a bilayer of α-In2Se3-type Ga2S3 (fourfold side up) on α-In2Se3-type Ga2S3 (fourfold side down) in AbBcA CaBbC stacking (sites lettered from the bottom, anions in capitals) was studied in optB86b-vdW (remark: not checked against measurements), where its valence band edge referenced to the upper vacuum level equals -5.473 eV and its conduction band edge Ec relative to the vacuum level on the upper side equals -3.881 eV.
Within HSE06 on r2SCAN+rVV10 geometries, a 5-layer stack of BN in Ab Ba Ac Cb Bc stacking (stacking sequence read from the bottom up, capital letters denote anions) (remark: not checked against measurements) is found to have a valence-band maximum (VBM) energy referenced to the upper vacuum level, at a fraction 0.95 of the path from Γ to K of -6.389 eV, a fraction of the VBM probability density in layer 1 from the bottom of 61 %, a fraction of the VBM probability density in layer 2 from the bottom of 38 %, a fraction of the VBM probability density in layer 3 from the bottom of 1 %, a fraction of the VBM probability density in layer 4 from the bottom of 0.00 % and a fraction of the VBM probability density in layer 5 from the bottom of 0.00 %.
Within r²SCAN, an α-In2Se3-type monolayer of Ga2Se3 (at -4% biaxial strain, relaxed from a polar start, fourfold metal below and sixfold above) (remark: not checked against measurements) is found to have a valence band edge referenced to the upper vacuum level of -5.998 eV and a conduction band edge Ec relative to the vacuum level on the upper side of -4.722 eV.
Within HSE06 on r2SCAN+rVV10 geometries, a van der Waals stack of 5 WSe2 sheets in the order AbA, CaC, AcA, CaC, AbA (stacking sequence read from the bottom up, capital letters denote anions) (remark: not checked against measurements) is found to have an E_VBM(Γ) − E_vac (top side) of -5.283 eV, a fraction of the VBM probability density in layer 1 from the bottom of 6 %, a fraction of the VBM probability density in layer 2 from the bottom of 26 %, a fraction of the VBM probability density in layer 3 from the bottom of 36 %, a fraction of the VBM probability density in layer 4 from the bottom of 26 % and a fraction of the VBM probability density in layer 5 from the bottom of 6 %.
Within LDA, a stack of α-In2Se3-type In2S3 (fourfold side down), α-In2Se3-type In2S3 (fourfold side up) and α-In2Se3-type In2S3 (fourfold side down) (bottom to top) in AbBcA BaCcB CaAbC stacking (stacking sequence read from the bottom up, capital letters denote anions) (remark: not checked against measurements) is found to have a valence band edge referenced to the upper vacuum level of -7.000 eV and a conduction band edge Ec relative to the vacuum level on the upper side of -6.270 eV.
Within optB86b-vdW, single-layer WSe2 capped with one H-WSTe layer (Te-W-S, S outermost) in AbA-BaB stacking order (site order bottom to top, uppercase = anion, coherently strained layers) (remark: not checked against measurements) is found to have a valence band edge referenced to the upper vacuum level of -5.958 eV and a conduction band edge Ec relative to the vacuum level on the upper side of -5.061 eV.
a bilayer of α-In2Se3 (fourfold side down) in AbBcA CaAbC stacking (stacking sequence read from the bottom up, capital letters denote anions) was studied in optB86b-vdW (remark: not checked against measurements; rough, as the gap is nearly or fully closed; a layer's own planes slip at some shifts, so it may keep its form only by symmetry), where its valence band edge referenced to the upper vacuum level equals -6.442 eV and its conduction band edge Ec relative to the vacuum level on the upper side equals -6.463 eV.
Within optB86b-vdW, a parallel bilayer of GaSe-type AlTe on InSe in AbbA CaaC stacking (site order bottom to top, uppercase = anion, coherently strained layers) (remark: not checked against measurements) is found to have a valence band edge referenced to the upper vacuum level of -5.365 eV and a conduction band edge Ec relative to the vacuum level on the upper side of -4.346 eV.
WS2 (4 layers, stacked AbA BcB CaC AbA) (stacking sequence read from the bottom up, capital letters denote anions) was studied in optB86b-vdW (remark: not checked against measurements), where its valence band edge referenced to the upper vacuum level equals -5.424 eV and its conduction band edge Ec relative to the vacuum level on the upper side equals -4.286 eV.
a 3-layer stack of MoSe2 in AbA BcB CaC stacking (sites lettered from the bottom, anions in capitals) was studied in rev-vdW-DF2 with spin-orbit coupling (remark: not checked against measurements), where its E_VBM(Γ) − E_vac (top side) equals -5.302 eV, its fraction of the VBM probability density in layer 1 from the bottom equals 14 %, its fraction of the VBM probability density in layer 2 from the bottom equals 58 %, its fraction of the VBM probability density in layer 3 from the bottom equals 28 %, its conduction band edge at a fraction 0.56 of the path from Γ to K with respect to the vacuum level above the slab equals -4.314 eV and its wavefunction weight on layer 1 from the bottom at the conduction band edge Ec equals 38 %.
Within LDA, an AbbA BaC-stacked antiparallel heterobilayer of HfSe2 on GaSe (site order bottom to top, uppercase = anion, coherently strained layers) (remark: not checked against measurements) is found to have a valence band edge referenced to the upper vacuum level of -5.615 eV and a conduction band edge Ec relative to the vacuum level on the upper side of -5.275 eV.
Within rev-vdW-DF2, a MoS2/WS2/MoS2 trilayer with AbA BaB AbA stacking (site order bottom to top, uppercase = anion, coherently strained layers) (remark: not checked against measurements) is found to have a valence band edge referenced to the upper vacuum level of -5.527 eV and a conduction band edge Ec relative to the vacuum level on the upper side of -4.449 eV.